Computed values

Crystal  System  Theory  Remark  Result
Mg in place of one Ti atom 1.8 Å below the Si-terminated C54-TiSi2(111) surface  axes a < b < c  BEEF-vdW on rescaled rev-vdW-DF2 geometries  the same calculation in rev-vdW-DF2 missed its lab check on pure metals; the clean surface is partly reconstructed  E_f(Mg_Ti) with respect to solid Mg and Ti 1.96 eV; E_seg (vs. equivalent site 4.7 Å deep, negative when this site is preferred) -0.89 eV
substitutional Sn atom in the topmost atomic layer of the stepped Mo(321) surface  -  rev-vdW-DF2  this method missed its lab check on pure metals  substitution energy E_sub (Sn from solid α-Sn, Mo to solid Mo) -1.97 eV; E_seg (vs. equivalent site 4.0 Å deep, negative when this site is preferred) -2.69 eV
single Hf_Rh defect on a site 4.5 Å under the stepped (211) surface of Rh  -  BEEF-vdW on rescaled rev-vdW-DF2 geometries  the same calculation in rev-vdW-DF2 missed its lab check on pure metals  E_f(Hf_Rh) with respect to solid Hf and Rh -2.30 eV
Si-terminated tetragonal MoSi2(112) surface with one Si atom at 0.5 Å depth replaced by S  -  BEEF-vdW on rescaled rev-vdW-DF2 geometries  the same calculation in rev-vdW-DF2 missed its lab check on pure metals; metastable, as a structure with a displaced host atom lies lower  formation energy of substitutional S on the Si site relative to H2S(g) − H2(g) and Si(s) -0.34 eV; E_seg (vs. equivalent site 4.4 Å deep, negative when this site is preferred) -1.45 eV
Nb in place of one Si atom 4.9 Å below the Ni/Si-terminated NiSi(111) surface  axes b < a < c  r2SCAN+rVV10 on rescaled rev-vdW-DF2 geometries  the same calculation in rev-vdW-DF2 missed its lab check on pure metals  E_f(Nb_Si) with respect to solid Nb and Si 1.67 eV